Calculated properties

In2NAs (P3m1), (11-20) surface, 3.9 Å film; AM05; CBM depth below vacuum: 3.39 eV
rock-salt HfN (Fm-3m), C substituting for N, 1 in 16; DFT-LDA (remark: doubtful: it includes the strain energy of another functional's geometry); substitution energy E_sub: 1.87 eV
Hf4ZrTi3S16 (P-3m1), neutral Hf interstitial, 24-atom cell; HSE06 hybrid DFT; calculated HOMO-LUMO gap: 0.000 eV
cesium hexaiodozirconate (Fm-3m), point defect Ti_{Zr}, site fraction 1/4; DFT (PBEsol); substitution energy E_sub: 1.13 eV